Within PBEsol, NbRu in No. 65 is found to have a density of states within about 0.2 eV of the Fermi level of 1.196 states/eV per atom, a mean Fermi velocity of 4.507 10⁵ m/s and an energy relative to the CsCl type structure of 92.31 meV/atom.
ScIn₂P₂As in No. 187 (under 1.5 GPa) was studied in PBE+D3(BJ), where its density of states within about 0.2 eV of the Fermi level equals 0.141 states/eV per atom.
Pt in Fm-3m (at 4 GPa) was studied in r2SCAN, where its density of states within about 0.2 eV of the Fermi level equals 1.720 states/eV per atom, its mean Fermi velocity equals 4.356 10⁵ m/s and its melting point equals 1711 K. In the lab, Pt (Fm-3m) at ambient pressure shows a melting point of 1769 °C, or 2042 K (freezing point).
Fe₂Co₄InAl in No. 166 was studied in r2SCAN+rVV10 (remark: doubtful), where its density of states within about 0.2 eV of the Fermi level equals 0.379 states/eV per atom and its spin polarisation near the Fermi level equals -7.79 %.
CsKMoF₆ in No. 216 (+2.4% strain along [111], no Poisson relaxation) was studied in LDA, where its density of states within about 0.2 eV of the Fermi level equals 0.818 states/eV per atom, its spin polarisation near the Fermi level equals 100 %, its largest spin moment on one atom equals 1.602 μB, its energy relative to the unstrained cell equals 0.192 meV/atom and its uniaxial stress, positive in tension equals 0.733 GPa.
Within MS2, HfNbCN in No. 123 is found to have a density of states within about 0.2 eV of the Fermi level of 0.357 states/eV per atom and a mean Fermi velocity of 7.841 10⁵ m/s.
AlB2-type TaB₂ in No. 191 was studied in revTPSS, where its density of states within about 0.2 eV of the Fermi level equals 0.333 states/eV per atom and its mean Fermi velocity equals 8.771 10⁵ m/s.
ordered W₀.₅Mo₀.₅N in No. 164 (shear strain of +1.5% between the [0001] and [11̄00] directions) was studied in PBE, where its density of states within about 0.2 eV of the Fermi level equals 0.455 states/eV per atom, its mean Fermi velocity equals 7.158 10⁵ m/s, its energy relative to the unstrained cell equals 1.984 meV/atom and its shear stress equals 4.146 GPa.